reaction Mo((CH3)3CN)2(N(CH3)2)* → Mo((CH3)3CN)(N(CH3)2)* + (CH3)3CN* on Mo(110) by harmonic transition-state theory on r²SCAN+rVV10//rev-vdW-DF2 (remark: the same calculation in rev-vdW-DF2 missed its lab check on barriers; the saddle has no imaginary mode on a rigid slab) → log10 of the forward rate constant in s⁻¹ at 200 °C 8.1, log10 of the forward rate constant in s⁻¹ at 300 °C 8.9, log10 of the forward rate constant in s⁻¹ at 400 °C 9.5, 300 °C reverse rate constant per site at unit coverages, log10(k/s⁻¹) -1.7
reaction Ni(acac)2* + H* → Ni(acac)* + Hacac* on Ni/Si-terminated NiSi(111) precovered with 2.6 H per nm², 1.54 nm² cell, Hacac: acetylacetone (enol), acac: acetylacetonate by harmonic transition-state theory on RPBE//rev-vdW-DF2 (remark: the layer rearranges into a higher form than its reference, and a lower one may exist; only an estimate, as no saddle converged; may be too fast, as any rise to the separated fragments isn't counted) → log10 k_fwd (s⁻¹ per site, unit coverages) at 200 °C -3.1, log10 k_fwd (s⁻¹ per site, unit coverages) at 300 °C -0.5, log10 k_fwd (s⁻¹ per site, unit coverages) at 400 °C 1.3
bond cleavage in Ta(NH)Br5* yielding Ta(NH)Br4* + Br* on ε-TaN(10-11) terminated by N atoms by harmonic transition-state theory on optB88-vdW//rev-vdW-DF2 (remark: the same calculation in rev-vdW-DF2 missed its lab check on barriers) → log10 of the forward rate constant in s⁻¹ at 200 °C 12.1, log10 of the forward rate constant in s⁻¹ at 300 °C 12.1, log10 of the forward rate constant in s⁻¹ at 400 °C 12.2, 300 °C reverse rate constant per site at unit coverages, log10(k/s⁻¹) -14.1
dissociation of adsorbed CH3O into adsorbed HCHO and H on the Al/Sc-terminated Al3Sc(111) surface by harmonic transition-state theory on RPBE//rev-vdW-DF2 → log10 of the forward rate constant in s⁻¹ at 200 °C -0.9, log10 of the forward rate constant in s⁻¹ at 300 °C 1.4, log10 of the forward rate constant in s⁻¹ at 400 °C 3.0, 300 °C reverse rate constant per site at unit coverages, log10(k/s⁻¹) 4.5
reaction Al(CH2CHCH2)(N(CH3)2)2* → Al(CH2CHCH2)(N(CH3)2)* + N(CH3)2* on Al/Ir-terminated IrAl(110) by harmonic transition-state theory on rev-vdW-DF2 (remark: this method missed its lab check on barriers) → log10 of the forward rate constant in s⁻¹ at 200 °C 3.7, log10 of the forward rate constant in s⁻¹ at 300 °C 5.4, log10 of the forward rate constant in s⁻¹ at 400 °C 6.6, 300 °C reverse rate constant per site at unit coverages, log10(k/s⁻¹) 6.9, log10 of the reactive sticking coefficient at 300 °C 0.0
CH3CCN(CH3)CH3(ads) → N(CH3)2(ads) + CH3CC(ads) on mixed-terminated (Al/Ni) NiAl(110) by harmonic transition-state theory on optB88-vdW//rev-vdW-DF2 (remark: the same calculation in rev-vdW-DF2 missed its lab check on barriers) → log10 of the forward rate constant in s⁻¹ at 200 °C 8.9, log10 of the forward rate constant in s⁻¹ at 300 °C 9.8, log10 of the forward rate constant in s⁻¹ at 400 °C 10.4, 300 °C reverse rate constant per site at unit coverages, log10(k/s⁻¹) 8.2, log10 of the reactive sticking coefficient at 300 °C 0.0
dissociation of adsorbed SiCl3CH3 into adsorbed SiCl2CH3 and Cl on the Co/Si-terminated CoSi(100) surface by harmonic transition-state theory on r²SCAN+rVV10//rev-vdW-DF2 (remark: the same calculation in rev-vdW-DF2 missed its lab check on barriers; an adsorbed state has a lower form, perhaps behind a barrier; DFT didn't follow the whole path; the slab's lower magnetic state isn't used) → log10 of the forward rate constant in s⁻¹ at 200 °C 8.9, log10 of the forward rate constant in s⁻¹ at 300 °C 9.5, log10 of the forward rate constant in s⁻¹ at 400 °C 10.0
surface reaction CO(ad) → C(ad) + O(ad) on Ir(111) with coadsorbed carbon at 3.9 atoms/nm², lateral cell area: 1.03 nm² by harmonic transition-state theory on optB88-vdW//rev-vdW-DF2 (remark: the same calculation in rev-vdW-DF2 missed its lab check on clean surfaces' barriers; the barrier may be too high, as the path starts above the reactants' lowest state; the search may have missed a lower arrangement of the layer) → log10 of the forward rate constant in s⁻¹ at 200 °C -29.2, log10 of the forward rate constant in s⁻¹ at 300 °C -22.0, log10 of the forward rate constant in s⁻¹ at 400 °C -16.9, 300 °C reverse rate constant per site at unit coverages, log10(k/s⁻¹) -0.1, decadic logarithm of the reactive sticking coefficient at 300 °C in the absence of blocking by the layer -21.1
surface reaction SiCl3I* → SiCl3* + I* on the Si-terminated MnP-type RhSi(011) surface (axes b < a < c) by harmonic transition-state theory on rev-vdW-DF2 (remark: this method missed its lab check on barriers; only an estimate, as no saddle converged) → log10 of the forward rate constant in s⁻¹ at 200 °C 11.0, log10 of the forward rate constant in s⁻¹ at 300 °C 11.3, log10 of the forward rate constant in s⁻¹ at 400 °C 11.5, 300 °C reverse rate constant per site at unit coverages, log10(k/s⁻¹) -0.7, log10 of the reactive sticking coefficient at 300 °C -0.2
step in which adsorbed RuF5 and adsorbed Al react to give adsorbed RuF4 and adsorbed AlF on Ru(0001) by harmonic transition-state theory on r²SCAN+rVV10//rev-vdW-DF2 (remark: the same calculation in rev-vdW-DF2 missed its lab check on barriers; further bonds break past the saddle) → log10 k_fwd (s⁻¹ per site, unit coverages) at 200 °C 10.6, log10 k_fwd (s⁻¹ per site, unit coverages) at 300 °C 11.0, log10 k_fwd (s⁻¹ per site, unit coverages) at 400 °C 11.2, 300 °C reverse rate constant per site at unit coverages, log10(k/s⁻¹) -7.8
*SiH3N(C(CH3)(NCH3))(CH3) → *SiH2N(C(CH3)(NCH3))(CH3) + *H on RuSi(110) (CsCl type, Ru/Si-term.) by harmonic transition-state theory on optB88-vdW//rev-vdW-DF2 (remark: the same calculation in rev-vdW-DF2 missed its lab check on barriers; it probably has a faster way to split; no saddle was found on the path) → log10 of the forward rate constant in s⁻¹ at 200 °C 8.1, log10 of the forward rate constant in s⁻¹ at 300 °C 8.9, log10 of the forward rate constant in s⁻¹ at 400 °C 9.6, 300 °C reverse rate constant per site at unit coverages, log10(k/s⁻¹) 6.6, log10 of the reactive sticking coefficient at 300 °C 0.0
dissociation of adsorbed SiBr3N(CH3)2 into SiBr2N(CH3)2* and Br* on Si-terminated t-MoSi2(112) (tetragonal) by harmonic transition-state theory on rev-vdW-DF2 (remark: this method missed its lab check on barriers) → log10 of the forward rate constant in s⁻¹ at 200 °C 6.8, log10 of the forward rate constant in s⁻¹ at 300 °C 7.9, log10 of the forward rate constant in s⁻¹ at 400 °C 8.6, 300 °C reverse rate constant per site at unit coverages, log10(k/s⁻¹) -5.9, log10 of the reactive sticking coefficient at 300 °C -2.6
surface reaction SiHCl* → SiCl* + H* on the Si-terminated IrSi(011) surface (axes b < a < c) by harmonic transition-state theory on optB88-vdW//rev-vdW-DF2 (remark: the same calculation in rev-vdW-DF2 missed its lab check on barriers; the saddle has no imaginary mode on a rigid slab) → log10 of the forward rate constant in s⁻¹ at 200 °C 9.4, log10 of the forward rate constant in s⁻¹ at 300 °C 10.0, log10 of the forward rate constant in s⁻¹ at 400 °C 10.4, 300 °C reverse rate constant per site at unit coverages, log10(k/s⁻¹) 11.0
the reaction acac* + HCOOH* → Hacac* + HCOO* on Rh(211), Hacac: acetylacetone (enol), acac: acetylacetonate by harmonic transition-state theory on r²SCAN+rVV10//rev-vdW-DF2 (remark: the same calculation in rev-vdW-DF2 missed its lab check on barriers; the saddle has no imaginary mode on a rigid slab; the barrier may be too low, as DFT didn't follow the whole path; the saddle is mainly another motion than the bond's breaking; the slab's lower magnetic state isn't used) → log10 k_fwd (s⁻¹ per site, unit coverages) at 200 °C 10.2, log10 k_fwd (s⁻¹ per site, unit coverages) at 300 °C 10.4, log10 k_fwd (s⁻¹ per site, unit coverages) at 400 °C 10.5, 300 °C reverse rate constant per site at unit coverages, log10(k/s⁻¹) 6.1
the reaction MoNF3* + H* → MoNF2* + HF* on Mo/N-terminated β-Mo2N(001) by harmonic transition-state theory on rev-vdW-DF2 (remark: this method missed its lab check on barriers) → log10 k_fwd (s⁻¹ per site, unit coverages) at 200 °C -10.4, log10 k_fwd (s⁻¹ per site, unit coverages) at 300 °C -6.1, log10 k_fwd (s⁻¹ per site, unit coverages) at 400 °C -3.1, 300 °C reverse rate constant per site at unit coverages, log10(k/s⁻¹) 10.3
step in which adsorbed CHCHCCHC and adsorbed O react to give adsorbed CCHCCHC and adsorbed OH on Ni(111) by harmonic transition-state theory on r²SCAN+rVV10//rev-vdW-DF2 (remark: the same calculation in rev-vdW-DF2 missed its lab check on barriers) → log10 k_fwd (s⁻¹ per site, unit coverages) at 200 °C -1.4, log10 k_fwd (s⁻¹ per site, unit coverages) at 300 °C 1.2, log10 k_fwd (s⁻¹ per site, unit coverages) at 400 °C 3.0, 300 °C reverse rate constant per site at unit coverages, log10(k/s⁻¹) 2.9